Simulation summary

With DFT (r2SCAN), we obtain for La4Pt3Si (space group Pmm2) a number of 5d electrons per lanthanum atom in filled states of 2.1, a band center ε_5d − EF of occupied La states of -2.48 eV, a number of 4f electrons per lanthanum atom in filled states of 0.2, a band center ε_4f − EF of occupied La states of -2.15 eV, a number of 5d electrons per platinum atom in filled states of 8.9 and a band center ε_5d − EF of occupied Pt states of -3.43 eV.

Calculations on MgZr2Au3 (space group P4/mmm) with DFT (r2SCAN) yield a total DOS at the Fermi energy calculated with SOC of 0.55 per eV per atom.

With r2SCAN+U, we obtain for Rb2KUF6 (space group P21/c, no. 14) a modulus of the potassium nuclear quadrupole coupling e²Qq/h of 1.31 MHz and a highest K NQR frequency of 0.655 MHz.

With DFT (r2SCAN), we obtain for NbBe12 (space group I4/mmm) a reflectivity for light of wavelength 450 nm of 45 %, a reflectivity for light of wavelength 550 nm of 50 %, a reflectivity for light of wavelength 633 nm of 54 % and a reflectivity for light of wavelength 650 nm of 54 %.

Calculations on NbV2Rh (space group Ama2, no. 40) with DFT (r2SCAN) yield a ρ × λ (worst axis) of 15.0 ×10⁻¹⁶ Ω m².

Calculations on germanium monophosphide (space group P-3m1, no. 164) with r2SCAN+rVV10 yield a Drude plasma frequency of 2.88 eV, a √⟨v_F²⟩ of 5.88 ×10⁵ m/s, a resistivity–mean free path product (ρλ) of 37.2 ×10⁻¹⁶ Ω m², a lowest free-carrier plasma energy of 2.83 eV, an ωp,max of 2.97 eV and a ρλ product along the best axis of 36.6 ×10⁻¹⁶ Ω m².

Calculations on Na2CuPS4 (space group I-4) with r2SCAN + spin-orbit coupling yield a band gap Eg including spin-orbit coupling (r2SCAN) of 2.45 eV.

With r2SCAN+rVV10, we obtain for Rb3CePu2Te6 (space group C2/m, no. 12) a magnetization M of 0.00 μ_B/atom.

With DFT (r2SCAN), we obtain for AgHfSi2O7 (space group C2, no. 5) an energy offset ΔE to the next same-spin valence band of 0.18 eV.

With DFT (r2SCAN), we obtain for Sc2Ti2O5Se2 (space group I4/mmm) a modulus of the titanium nuclear quadrupole coupling e²Qq/h of 18.6 MHz, a highest Ti NQR frequency of 3.99 MHz, a main component Vzz of the EFG tensor at Se of -3.02 ×10²¹ V/m² and an asymmetry parameter of the electric field gradient at Se of 0.00.

With hybrid DFT (HSE06), we obtain for Na4Pm3PuS8 (space group R-3m, no. 166) (remark: 4f levels left out) a computed E_gap of 2.33 eV.

Calculations on LaIn2 (space group P6/mmm, no. 191) with DFT (r2SCAN) yield a number of 5d electrons per lanthanum atom in filled states of 2.2, a band center ε_5d − EF of occupied La states of -1.80 eV, a number of 4f electrons per lanthanum atom in filled states of 0.1, a band center ε_4f − EF of occupied La states of -1.32 eV, a number of 5s electrons per indium atom in filled states of 1.0 and a band center ε_5s − EF of occupied In states of -6.03 eV.